DFT results

DD-PBE0 on HSE06 geometries run on diamond (carbon), tin–boron complex (Sn_C–B_C), charge 0, spin 1/2, about C3v symmetry, nucleus: C with 4 C at 1.52 to 1.55 Å, 2.21 Å from the atom with the most spin, mean of 3 alike finished: isotropic ¹³C hyperfine coupling constant = 36.0 MHz, anisotropic ¹³C HFC A_aniso (A∥ = A_iso + 2A_aniso) = 5.32 MHz, site spin magnetisation (Voronoi-cell integration) = 0.043 electrons
PBEsol on HSE06 geometries run on β-silicon carbide, cobalt substituting for silicon, 3C polytype, charge -2, spin 3/2, about Td symmetry, nucleus: C with 4 Si at 1.87 to 1.90 Å, 4.77 Å from the atom with the most spin, mean of 12 alike finished: isotropic ¹³C hyperfine coupling constant = 6.60 MHz, anisotropic ¹³C HFC A_aniso (A∥ = A_iso + 2A_aniso) = 0.45 MHz, site spin magnetisation (Voronoi-cell integration) = 0.013 electrons